According to r²SCAN, the complex formed by a C-on-Si antisite defect and Al at the Si position in zincblende SiC (energetically preferred configuration in each charge state) (remark: not checked against measurements) has a relaxation volume (charge 0) of -6.1 Å³, a slope of the formation energy with tensile biaxial strain in the (001) plane (charge 0, minimum over orientations) of 79 meV/%, a slope of the formation energy with tensile biaxial strain in the (001) plane (charge 0, maximum over orientations) of 136 meV/%, a slope of the formation energy with tensile strain under uniaxial stress along [110] (charge 0, minimum over orientations) of 35 meV/% and a slope of the formation energy with tensile strain under uniaxial stress along [110] (charge 0, maximum over orientations) of 91 meV/%. At the r²SCAN level, Bi on Al's site in NbAl3 (I4/mmm) (the lowest of the inequivalent sites, rich limits set by the pure elements or spontaneous vacancies, ignoring other compounds) (remark: not checked against measurements) shows a solution energy (Nb-rich, Bi from bulk Bi) of 1.87 eV and a solution energy (Al-rich, Bi from bulk Bi) of 2.51 eV.